Calculated properties

transition-state theory on r2SCAN+rVV10 run on amorphous Ta2O5 with 4.7 OH per nm², reaction O-H* + Ru(EtCp)2 → O-Ru(EtCp)* + EtCpH (Ru(EtCp)2 = bis(ethylcyclopentadienyl)ruthenium) at a full inhibitor layer of acetylacetone (enol) (bound by Hacac + OH* → C5H7O2* + H2O; 3.1 per nm²), less one molecule per cell,, 1.27 nm² cell, gas at 10 Pa (remark: not checked against measurements; one patch of a glass that a learned potential made; the slab has a lower form; with estimated vibrations) finished: Arrhenius-form activation energy for release of the gaseous product from the surface at 250 °C = 1.38 eV, log₁₀ of the Arrhenius prefactor for desorption of the gaseous reaction product, in s⁻¹, at 250 °C = 19.6, base-10 logarithm of the product desorption rate constant in s⁻¹ at 250 °C = 6.4
rev-vdW-DF2 run on the reaction CH3NH2* → CH3NH* + H* on Si-terminated ZrSi2(021) (axes c < a < b) finished: r(N···H) of the scissile bond in the transition structure = 1.38 Å, absolute value of the transition-state imaginary frequency, frozen slab = 1267 1/cm, net charge on the adsorbate at the saddle point (Bader partitioning) = -0.44 e, ZPE correction to Ea,fwd = -0.18 eV